Calculated properties

| Crystal | Space group | Theory | Result |
|---|---|---|---|
| YbYAl6(BO3)8 | R32 | r2SCAN shifted to the HSE06 gap | index of refraction at 589 nm for light polarized perpendicular to the c-axis 1.69; refractive index n in the crystallographic c direction at λ = 589 nm 1.62 |
| RuOBr2 | Immm | r2SCAN+rVV10 shifted to the HSE06 gap | refractive index n along [100] at λ = 589 nm 7.21; index of refraction along b at a wavelength of 589 nm 3.07; refractive index n in the crystallographic c direction at λ = 589 nm 2.99 |
| Ge1 I4 Yb1 | C2/m | r2SCAN+rVV10 shifted to the HSE06 gap | refractive index along a* (λ = 589 nm) 2.31; index of refraction along b at a wavelength of 589 nm 2.59; refractive index n in the crystallographic c direction at λ = 589 nm 2.59 |
| Ac2MgN2I2 | I4/mmm | r2SCAN+rVV10 shifted to the HSE06 gap | index of refraction at 589 nm for light polarized perpendicular to the c-axis 2.43; refractive index n in the crystallographic c direction at λ = 589 nm 2.53 |
| Ca1 O6 Pd1 Pt2 | Cmmm | r2SCAN shifted to the HSE06 gap | refractive index n along [100] at λ = 589 nm 2.92; index of refraction along b at a wavelength of 589 nm 2.96; refractive index n in the crystallographic c direction at λ = 589 nm 3.19 |
| F6 Na1 Tl1 U1 | P-31c | r2SCAN+U shifted to the HSE06 gap | index of refraction at 589 nm for light polarized perpendicular to the c-axis 1.54; refractive index n in the crystallographic c direction at λ = 589 nm 1.52 |
| At2 Dy2 Si1 | R-3m | r2SCAN+rVV10 shifted to the HSE06 gap | index of refraction at 589 nm for light polarized perpendicular to the c-axis 1.92; refractive index n in the crystallographic c direction at λ = 589 nm 3.47 |
| Li1 S6 Tl3 Zr2 | C2/m | r2SCAN shifted to the HSE06 gap | refractive index n along [100] at λ = 589 nm 3.18; index of refraction along b at a wavelength of 589 nm 3.20; RI (λ = 589 nm, ⊥ ab plane) 3.57 |
| K2 Mn1 O8 Ra1 V2 | P-3m1 | r2SCAN+U shifted to the HSE06 gap | index of refraction at 589 nm for light polarized perpendicular to the c-axis 1.98; refractive index n in the crystallographic c direction at λ = 589 nm 2.00 |
| KZnBr3·2H2O | P2_1/c | r2SCAN shifted to the HSE06 gap | n (λ = 589 nm, E at 21° to c) 1.68; index of refraction along b at a wavelength of 589 nm 1.68; index of refraction at 589 nm along a principal axis tilted 47° from a 1.73 |
| O9 Sr3 Te2 | P6_3/mmc | r2SCAN shifted to the HSE06 gap | index of refraction at 589 nm for light polarized perpendicular to the c-axis 1.89; refractive index n in the crystallographic c direction at λ = 589 nm 1.87 |
| BaRuF6 | R-3m | r2SCAN shifted to the HSE06 gap | index of refraction at 589 nm for light polarized perpendicular to the c-axis 1.67; refractive index n in the crystallographic c direction at λ = 589 nm 1.70 |
| Cs2 Ge1 S3 | C2/m | r2SCAN+rVV10 shifted to the HSE06 gap | index of refraction along b at a wavelength of 589 nm 1.93; index of refraction at 589 nm along a principal axis tilted 16° from a 2.05; n (λ = 589 nm, E at 50° to c) 2.07 |
| F12 Fr2 Li1 Pd3 | R-3m | r2SCAN shifted to the HSE06 gap | index of refraction at 589 nm for light polarized perpendicular to the c-axis 2.27; refractive index n in the crystallographic c direction at λ = 589 nm 1.81 |
| Ag1 Hg2 In1 S4 | I-42m | r2SCAN+rVV10 shifted to the HSE06 gap | index of refraction at 589 nm for light polarized perpendicular to the c-axis 2.76; refractive index n in the crystallographic c direction at λ = 589 nm 2.70 |
| CeCl6F2 | P-1 | r2SCAN+rVV10 shifted to the HSE06 gap | index of refraction at 589 nm along a principal axis tilted 6° from a 1.80; n (λ = 589 nm, E at 41° to c) 2.38; refractive index at 589 nm in a direction 49° from the b axis 2.65 |